Ti4AgAl5 (P4/mmm), (110) surface, 4.0 Å film by vdW-DF3-opt1 -> DOS near EF (about ±0.2 eV) 1.467 states/eV per atom
trigonal ordered K₁.₅Na₀.₅O (P3̄m1, no. 164) by DFT-HSE06 -> theoretical energy band gap 1.43 eV
BaClBr (Pnma), neutral Br vacancy, 24-atom cell by DFT (LDA) (remark: doubtful) -> total spin moment ms of the cell 0.037 μB, largest local magnetic moment (spin contribution) 0.011 μB
Ta₂S, nanosheet by vdW-DF3-opt2 (remark: doubtful: it includes the strain energy of another functional's geometry) -> ΔHf -0.60 eV/atom
rhombohedral MnFe₂Ni (R3̄m, no. 166) by DFT-PBEsol (remark: doubtful; without LO-TO splitting) -> ω_max(Γ) 272 cm^-1
trigonal Cr₃HfTi₂N₆ (P3m1, no. 156), neutral vacancy on the nitrogen sublattice (V(N)) (site 4 of 6), 48-atom supercell by r2SCAN+rVV10 -> DOS near EF (about ±0.4 eV) 0.308 states/eV per atom, spin polarisation in the vicinity of the Fermi level -3.28 %, total spin moment ms of the cell 31.2 μB, largest local magnetic moment (spin contribution) 2.570 μB
monoclinic NaH₄AsO₅ (P2₁/m, no. 11) by DFT-HSE06 -> theoretical max. energy gap near EF 6.050 eV, theoretical energy separation between the highest filled and lowest empty states 6.050 eV
monoclinic Mg₂ZnN₂(100) surface (C2/m, no. 12), 13.9 Å thick layer by r2SCAN+D3(BJ)-ATM -> surface energy 1.46 J/m²